{"compound": "interstitial H near the interface of amorphous SiO2 on amorphous InGaZnO4 (model 2)", "system": "host a-InGaZnO4, depth from interface 1: 3.1 Å, bonded neighbors: 1 O at q = +1, 1 Zn at q = -1", "method": "DFT-r2SCAN", "remark": "one site in one model; one charge is only metastable; its depth differs with its charge; the same calculation in HSE06 missed its lab check", "defect level (+1/-1) above EV of a-InGaZnO4 [eV]": 2.57}
{"compound": "O_i near the a-Al2O3/a-InGaZnO4 interface", "system": "depth of 2.3 Å in amorphous InGaZnO4 from interface 1, 2 O neighbor(s) in charge state +2, 2 Ga and 1 Zn neighbor(s) in charge state -2", "method": "HISS", "remark": "one site in one model; a metastable level in HSE06; the defect moves or rebonds away from this site; the same calculation in HSE06 missed its lab check", "defect level (+1/0) above EV of a-InGaZnO4 [eV]": 1.26}
{"compound": "an O vacancy near the interface of amorphous HfO2 on amorphous InGaZnO4", "system": "4.0 Å into the amorphous InGaZnO4 from interface 1, at a site bonded to 3 Ga", "method": "HISS", "remark": "one site in one model; a metastable level in HSE06; the glass itself may hold the carrier; not converged with the cell's size; the same calculation in HSE06 missed its lab check", "defect level (+1/0) above EV of a-InGaZnO4 [eV]": 2.67}